Calculated properties

Fm-3m Ag(110) on a Fm-3m Rb₂SnCl₆(110) substrate | r2SCAN+rVV10 | shortest interfacial contact distance 2.56 angstrom | interface dipole potential step ΔV -0.337 eV
Fm-3m HfB₁₂(110) on a Pm-3m RuAl(110) substrate | r2SCAN+rVV10 | interface separation energy 5.31 J/m^2 | shortest interfacial contact distance 2.08 angstrom | work function of HfB₁₂ minus that of RuAl 0.312 eV
AlSb(110) with an YAs overlayer | r2SCAN with HSE06 band edges (remark: this method failed a lab check: a barrier's change between two contacts on one III–V crystal; this method failed a lab check: a barrier's change between two nitrides or other such compounds on Si or Ge) | n-type SBH 1.18 eV | p-type SBH 0.392 eV
I4/mmm NbGa3(001) on Cc Ga2Se3(010) | r2SCAN+rVV10 | shortest interfacial contact distance 2.55 angstrom | interface dipole potential step ΔV -0.132 eV
P6/mmm MgB₂(10-10) on a P6₃mc InN(0001)A substrate | r2SCAN+rVV10 | shortest interfacial contact distance 1.49 angstrom | interface dipole potential step ΔV -0.593 eV
vertical PtTe₂/GeS heterostructure of monolayers | r2SCAN+rVV10 | interlayer binding energy 19.7 meV Å⁻² | interlayer separation 3.31 angstrom | potential step due to the interface dipole -0.0254 eV
YZnGe (P6₃/mmc) | r²SCAN | ρ 6.24 g/cm3 | energy relative to the most stable decomposition products -68 meV atom⁻¹ | crystal binding energy relative to isolated atoms 3.93 eV atom⁻¹ | N(EF) 0.18 per eV per atom
Aea2 Si₂CN₄(100) on a R-3m LiCoO₂(0001) substrate | r2SCAN+rVV10 | interface separation energy 1.21 J/m^2 | shortest interfacial contact distance 1.72 angstrom | interface dipole potential step ΔV 3.80 eV
Be on AlAs(110) | r2SCAN with HSE06 band edges (remark: this method failed a lab check: a barrier's change between two contacts on one III–V crystal; this method failed a lab check: a barrier's change between two nitrides or other such compounds on Si or Ge) | n-type SBH 0.638 eV | p-type SBH 1.35 eV
P-4m2 Si₃Ge(210) [diamond structure (310)] on an I-42d CdSiAs₂(110) substrate | r2SCAN+rVV10 | interface separation energy 1.81 J/m^2 | shortest interfacial contact distance 2.36 angstrom | interface dipole potential step ΔV 0.219 eV
F-43m GaN(110) on a Fm-3m LaP(100) substrate, lattice match 2 | r2SCAN+rVV10 | interface separation energy 1.86 J/m^2 | shortest interfacial contact distance 2.42 angstrom | interface dipole potential step ΔV 1.14 eV
K₀.₅Na₀.₅Ta₀.₅Nb₀.₅O₃/BiScO₃ heterojunction on K₀.₅Na₀.₅Ta₀.₅Nb₀.₅O₃(001) | a dielectric-dependent hybrid + spin-orbit coupling (remark: this method failed a lab check: barrier for electrons) | conduction band offset ΔEc (positive if lower in K₀.₅Na₀.₅Ta₀.₅Nb₀.₅O₃) 0.967 eV